1. MgSc2Pd4Sn (R-3m), (11-20) face, 4.6 Å thick layer: vdW-DF2 (remark: doubtful) DOS near E_F (about ±0.2 eV) 0.602 states/eV per atom
2. Co4InO8 (F-43m): GGA-PBEsol lowest zone-center optical phonon frequency (negative if imaginary) 155.8 cm⁻¹
3. ScRhPt2 (P4/mmm), neutral Pt-on-Sc antisite, 32-atom supercell: r2SCAN+SOC DOS near E_F (about ±0.4 eV) 0.791 states/eV per atom
4. Ag8SbAsP (C2): HSE06 hybrid DFT DOS near E_F (about ±0.4 eV) 0.183 states/eV per atom
5. ScInGaAlO6 (R3): DFT-LDA (remark: doubtful: it includes the strain energy of another functional's geometry) enthalpy of formation -2.81 eV atom⁻¹
6. Fr3Cu3Sb2 (R-3m): N12 elastic tensor component C33 32.05 GPa, elastic tensor component C44 7.65 GPa, Voigt-Reuss-Hill Poisson ratio ν_VRH 0.328, speed of sound (longitudinal, polycrystalline) 1.908 km s⁻¹, polycrystalline shear wave velocity 0.964 km s⁻¹, Debye temperature (elastic) 97.80 K
7. Au4Cu2Zn3, thin (001)-oriented layer, approximately 12 Å thick, indexed in the unit cell of the ordered structure: vdW-DF-cx DOS near E_F (about ±0.2 eV) 0.260 states/eV per atom
8. ordered Mg0.5Zn0.5O (P3m1), neutral Zn vacancy, 36-atom supercell: r2SCAN meta-GGA average outward displacement of the defect's nearest neighbors 0.236 angstrom, max. displacement of host atoms 0.388 angstrom
9. WMo2Al8 (C2/m), (100) face, 9.0 Å thick layer: BLYP DOS near E_F (about ±0.2 eV) 0.578 states/eV per atom
10. HgMg2SeSTe (Cm): AK13 hole eff. mass (directional harmonic avg.) 0.406 m₀
11. Zr3S2Se4 (C2/m): vdW-DF (remark: doubtful) electron effective mass 0.51 m₀
12. NaH2I (P21/m), Ca-for-Na substitution, with 25% calcium: DFT-LDA (remark: doubtful) total magnetization of the cell 0.339 μB, max. atomic spin moment m_s 0.037 μB
13. VAu7Cu8 (C2/m), large pair separation: GGA-PBEsol DOS near E_F (about ±0.4 eV) 0.453 states/eV per atom, spin polarization near E_F 15.99 %, total magnetization of the cell 3.888 μB, max. atomic spin moment m_s 1.704 μB
14. cobalt monogermanide (CoGe) (Pnma), (100) face, 10.7 Å thick layer: HSE06 hybrid DFT (remark: doubtful: the cells may be in different spin or electronic states, so their differences needn't come from the stated change) DOS near E_F (about ±0.2 eV) 0.162 states/eV per atom
15. ZrIr2Ni (P4/mmm): GGA-PBEsol K_0 259 GPa
16. Ga3Al5N7As (Cm), neutral N vacancy (site 6 of 7), supercell size: 32 atoms, reference: pure elements: GGA-PBEsol formation enthalpy 4.16 eV
17. magnesium orthovanadate (Mg3V2O8) (Cmce), Na-for-Mg substitution (site 2 of 2), 1-in-6 replacement: DFT-LDA total magnetization of the cell 1 μB, max. atomic spin moment m_s 0.230 μB
18. Sc5Ti3N8 (R-3m), neutral N vacancy (next to 4 Sc and 2 Ti), 32-atom supercell: r2SCAN+D3(BJ) DOS near E_F (about ±0.4 eV) 0.282 states/eV per atom
19. Cs2SeF4Cl2 (I4/m): HSE06 hybrid DFT computed largest eigenvalue gap in the neighborhood of the Fermi level 3.948 eV, computed highest occupied to lowest unoccupied eigenvalue gap 3.948 eV
20. NbPd3Zn2 (P4/mmm), (110) face, 8.0 Å thick layer: r2SCAN meta-GGA DOS near E_F (about ±0.2 eV) 0.537 states/eV per atom
21. ZrTi2In5 (I4/mmm): GGA-PBEsol enthalpy of formation -0.27 eV atom⁻¹
22. ordered LaPd2As1.5P0.5 (P-4m2), neutral Pd vacancy (site 3 of 3), 40-atom supercell: GGA-PBEsol DOS near E_F (about ±0.4 eV) 0.418 states/eV per atom
23. NiAs-type aluminum arsenide (P63/mmc), Bi-for-Al substitution, with 4.17% bismuth: HSE06 hybrid DFT DOS near E_F (about ±0.4 eV) 0.148 states/eV per atom
24. InP, (100) film, about 14 Å thick, with N for the outermost P: DFT-LDA CBM depth below vacuum 4.97 eV